Computed values

Crystal	Space group	Theory	Remark	Result	experimental value
wurtzite AlN	P6_3mc	LAK	-	formation energy -1.55 eV/atom	formation enthalpy -76.47 kcal/mol (single crystal, 298.15 K, direct nitridation calorimetry)
Sn4As3	R-3m	LAK	the same as without the splitting, since it is a metal in LAK	highest phonon at Γ with LO-TO splitting 173 cm⁻¹	-
perovskite KCoF3	Pm-3m	optB88-vdW	in its own antiferromagnetic order	magnetic moment 0.00 μB/atom	-
Fe2B2O5	P-1	r2SCAN+D3	D3 may have made this false	spin moment of Fe 3.38 μB	-
rock salt YN	-	LAK	-	lattice constant a 4.935 Å	a = 4.877 Å (NaCl type, 296 K)
LaIn3	Pm-3m	r2SCAN0	-	formation energy -0.67 eV/atom	formation enthalpy -209 kJ/mol (AuCu3 type, 298 K, calorimetry)
monoclinic NaBa2Cu3S5	C2/m	revPBE	-	calculated band gap 0.58 eV	-
Cs2AgBiBr6	Fm-3m	DFT (r2SCAN)	-	cohesive energy 2.76 eV per atom	-